{"compound": "α-cristobalite SiO2(101) with single silanols (one OH per surface Si) at 4.9 per nm²", "system": "reaction O-SiH2I* + OH → O-SiH2(OH)* + I (ligand's substitution by a radical; following O-H* + SiH2I2 → O-SiH2I* + HI; the grafted Si is bonded to one O of the surface), 1.63 nm² cell", "method": "HSE06-D3(BJ)//r2SCAN+rVV10", "remark": "not checked against measurements", "energy of the separated products relative to the separated reactants [eV]": -1.96, "energy of reaction from isolated reactants to isolated products, at the best site identified [eV]": -2.19, "energy of reaction from isolated reactants to adsorbed products, before any product desorbs [eV]": -2.22, "desorption energy of the gaseous product [eV]": 0.26}
{"compound": "reaction Zn(C2H5)(acac)* → Zn(acac)* + C2H5* on Ru(0001)", "system": "acac: acetylacetonate", "method": "RPBE//rev-vdW-DF2", "remark": "this method puts whole depositions too far uphill", "ΔE_rxn (species adsorbed separately) [eV]": 0.07}
{"compound": "the reaction TiCpCl3* + Al* → TiCpCl2* + AlCl* on Al-terminated Al3Ti(110)", "method": "optB88-vdW//rev-vdW-DF2", "remark": "this method puts whole depositions too far uphill", "ΔE_rxn (species adsorbed separately) [eV]": -1.03}
{"compound": "the reaction NH* + O* → OH* + N* on Rh(211)", "method": "rev-vdW-DF2", "remark": "not checked against measurements", "ΔE_rxn (species adsorbed separately) [eV]": -0.24}
{"compound": "clean Co(0001) surface", "system": "reaction HfCl4 → HfCl3* + Cl* at a full inhibitor layer of acetic acid (bound by AcOH → C2H3O2* + ½ H2; 6.8 per nm²), 1.47 nm² cell", "method": "rev-vdW-DF2//r2SCAN+rVV10", "remark": "not checked against measurements; the inhibitors move aside, over an unknown barrier", "reaction energy before product desorption, relative to the separated reactants [eV]": -0.93}
{"compound": "Si0.5Ge0.5(100)-2×1 with one H saturating the dangling bond of each dimer atom", "system": "etch step (*Ge)2(*SiH)GeH + F(g) → (*Ge)2(*SiH)Ge• + HF(g) (F• taking H), 1.22 nm² cell", "method": "rev-vdW-DF2//r2SCAN+rVV10", "remark": "not checked against measurements; one random arrangement of the alloy", "ΔE_rxn with reactants and products at infinite separation [eV]": -3.10, "ΔE_rxn from isolated reactants to adsorbed products (before desorption) [eV]": -3.31, "desorption energy of the gas-phase product [eV]": 0.21}
{"compound": "CHC(CF3)O* → CC(CF3)O* + H* on Ir(111)", "method": "rev-vdW-DF2", "remark": "not checked against measurements", "ΔE_rxn (species adsorbed separately) [eV]": 0.11}
{"compound": "the reaction Mo(CH3C(CH2)(CH3)N)* → Mo* + CH3C(CH2)(CH3)N* on Mo(321)", "method": "optB88-vdW//rev-vdW-DF2", "remark": "this method puts whole depositions too far uphill", "ΔE_rxn (species adsorbed separately) [eV]": -0.18}
{"compound": "the reaction CH3NH* → CH3N* + H* on Si-terminated hexagonal MoSi2(10-11)", "method": "RPBE//rev-vdW-DF2", "remark": "not checked against measurements", "ΔE_rxn (species adsorbed separately) [eV]": 0.15}
{"compound": "reaction RhF6* + Si* → RhF5* + SiF* on Si-terminated MnP-type RhSi(011) (axes b < a < c)", "method": "optB88-vdW//rev-vdW-DF2", "remark": "this method puts whole depositions too far uphill", "ΔE_rxn (species adsorbed separately) [eV]": -2.39}
{"compound": "reaction Al(hfac)(CH3)* → Al(hfac)* + CH3* on Cu(111)", "system": "hfac: hexafluoroacetylacetonate", "method": "optB88-vdW//rev-vdW-DF2", "remark": "this method puts whole depositions too far uphill", "ΔE_rxn (species adsorbed separately) [eV]": 0.89}
{"compound": "Si(100)-(2×1):H with one H per dimer atom", "system": "reaction Si-H* + HfCp(NMe2)3 → Si-Hf(C5H5)(NMe2)2* + HNMe2 (HfCp(NMe2)3 = (cyclopentadienyl)tris(dimethylamido)hafnium), 1.18 nm² cell", "method": "rev-vdW-DF2//r2SCAN+rVV10", "remark": "not checked against measurements", "reaction energy before product desorption, relative to the separated reactants [eV]": -0.44, "reaction energy between isolated reactants and isolated products [eV]": -0.12, "desorption energy of the gaseous by-product [eV]": 0.32}
{"compound": "surface step Sc(CH3)Br2* + H* → ScBr2* + CH4* on the Al/Sc-terminated (111) face of Al3Sc", "method": "RPBE//rev-vdW-DF2", "remark": "this method puts whole depositions too far uphill", "ΔE_rxn (species adsorbed separately) [eV]": -0.22}
{"compound": "reaction Rh(acac)2* + H* → Rh(acac)* + Hacac* on Al/Rh-terminated RhAl(110)", "system": "Hacac: acetylacetone (enol), acac: acetylacetonate", "method": "optB88-vdW//rev-vdW-DF2", "remark": "this method puts whole depositions too far uphill", "ΔE_rxn (species adsorbed separately) [eV]": 0.06}
{"compound": "the reaction AlFI* → AlI* + F* on Al/Ir-terminated IrAl(110)", "method": "r2SCAN+rVV10//rev-vdW-DF2", "remark": "this method puts whole depositions too far uphill", "ΔE_rxn (species adsorbed separately) [eV]": 1.00}
{"compound": "elementary step AlHBr* → AlBr* + H* on the Al-terminated (110) surface of γ-TiAl", "method": "rev-vdW-DF2", "remark": "this method puts whole depositions too far uphill", "ΔE_rxn (species adsorbed separately) [eV]": -0.51}
{"compound": "dissociation of adsorbed CH3CHCH into CH2CHCH* and H* on Si-terminated CoSi2(111)", "method": "optB88-vdW//rev-vdW-DF2", "remark": "not checked against measurements", "ΔE_rxn (species adsorbed separately) [eV]": 0.24}
{"compound": "amorphous MgAl2O4 network", "system": "reaction Al-O + H2O → Al-OH + H-O of one molecule with one Al-O bond, at one 1.84 Å bond picked for a low transition state, with the attacked Al bonded to 5 O, and the leaving O to 2 Al and 1 Mg at angles of 94° and 141° to the bond", "method": "PBE0-D3(BJ) on r2SCAN+rVV10 geometries", "remark": "the same calculation in r2SCAN+rVV10 missed its lab check on reaction energies; a learned potential made the glass; other bonds change too; the search is unsure in glasses with a metal", "E(product) − E(empty glass) − E(free molecule) [eV]": -0.66}
{"compound": "SiH3Cl_ads → SiH3_ads + Cl_ads on silicon-terminated TiSi2(111) with the C54 structure", "method": "optB88-vdW//rev-vdW-DF2", "remark": "not checked against measurements; a pose with a barely broken bond is lower", "ΔE_rxn (species adsorbed separately) [eV]": -0.26}
{"compound": "elementary step CHCHCHCHCC* → CCHCHCHCC* + H* on β-Mo2N(001) (Mo/N termination)", "method": "optB88-vdW//rev-vdW-DF2", "remark": "not checked against measurements", "ΔE_rxn (species adsorbed separately) [eV]": -0.16}